Ta2Fe3Ir intermetallic [No. 194] was studied in r2SCAN + spin-orbit coupling, where its orbital moments (spins along c, Ta) equals -0.021 μB and its orbital moments (spins along a, Ta) equals -0.007 μB.

MnRhZn2 intermetallic [No. 139] was studied in r2SCAN + spin-orbit coupling, where its orbital moments (spins along c, Mn) equals 0.012 μB, its orbital moments (spins along c, Rh) equals 0.019 μB, its orbital moments (spins along a, Mn) equals 0.013 μB and its orbital moments (spins along a, Rh) equals 0.027 μB.